Simulation summary

Crystal & Space group & System & Theory & Remark & Result \\
\hline
gaseous YCp2(SiH3) & - & name: bis(cyclopentadienyl)(silyl)yttrium & ωB97M-V//ωB97X-D3(BJ) & - & Si 3p character of the vertically ionized orbital 62 %; Y 4d character of the vertically ionized orbital 10 %; H 1s character of the vertically ionized orbital 10 %; Si 3s character of the vertically ionized orbital 6 %; Y 5s character of the vertically ionized orbital 6 %; √⟨r²⟩ of the orbital emptied upon vertical ionization 1.7 angstrom \\
unsupported (110) thin film of fluorite-structured CeO₂ (Fm-3m) with 8 cation layers & - & under +2% biaxial strain, clean surfaces & r2SCAN+rVV10 & the same calculation in HSE06 missed its lab check; the k-mesh can miss a band edge & IE from the bulk valence band edge (two-face mean) 5.53 eV \\
H-decorated O vacancy near the interface of amorphous HfO₂ on amorphous SiO₂ & - & distance from interface 1 into the amorphous SiO₂: 5.5 Å & DFT-HSE06 & one site in one model; not checked against measurements & energy change on passivation, atoms exchanged with H₂ molecules, Fermi level at midgap of amorphous HfO₂ (negative if exothermic) 0.38 eV \\
Si–C cleavage reaction Si(OH)₂F–CH₃ + OH⁻ + N(CH₃)₄⁺ in water (cluster model of low-κ OSG) & - & extra explicit H2O: 3, etchant: 1 mol/L, preassociated, mechanism: associative & ωB97M-V/SMD//B3LYP-D4 & this method missed its lab check; the change with temperature is unreliable; B3LYP-D4 and ωB97M-V disagree, so the saddle may be misplaced & Gibbs free energy barrier at 80 °C (largest rise from the reactants or any preceding minimum) 130.5 kJ mol⁻¹; per-bond log10 TST rate (rate in s⁻¹) for 1 M preassociated etchant at T = 80 °C -6.4 \\
InP & F4̄3m & periodically ordered alloy containing 1 Mn_In per 8 In lattice sites, In₇MnP₈ (F4̄3m), uncharged cell, stretched in the [111] direction with all other strains free to relax & DFT-PBEsol & not checked against measurements; earlier instabilities weren't tested & tensile σ_ideal (first true-stress peak) 13.2 GPa; engineering strain at the peak of the tensile stress–strain curve 19.1 %; Δσ_ideal/σ_ideal(pure host) 5.4 % \\
zircon (ZrSiO₄) & - & V_Si-P_Si complex, charge -3, atom: O with 2 Zr at 1.91 to 1.99 Å, 1.8 Å from the defect & HSE06 ΔSCF on r2SCAN geometries & such values missed their lab check & binding-energy shift of the O 1s photoemission peak from its position in the defect-free material -3.08 eV \\
MgO & Fm3̄m & N_O-N_O complex, charge +3, spin 1/2, about C2v symmetry, nucleus: Mg with 4 O at 1.89 to 2.11 Å and 2 N at 1.98 to 2.54 Å, 2.54 Å from the atom with the most spin, mean of 2 alike & r2SCAN on HSE06 geometries & - & CQ(²⁵Mg) -6.03 MHz; site spin magnetisation (Voronoi-cell integration) 0.025 electrons \\
transition state in the aqueous cleavage of the Si-O bond of Si(GeH3)3-OH (a cluster model of SiGe) by H3PO4 & - & 3 further explicit waters, etchant at 1 mol/L, direct path with no adduct; at this point: Si-O forms, Si-O breaks and H transfer & ωB97M-V/SMD//B3LYP-D4 & - & Si(central)–O(leaving) Wiberg index 0.50; IAO charge on the central Si atom 0.57 e; net atomic charge of the leaving O from IAO population analysis -0.80 e; Si-O WBO (bond being formed) 0.23 \\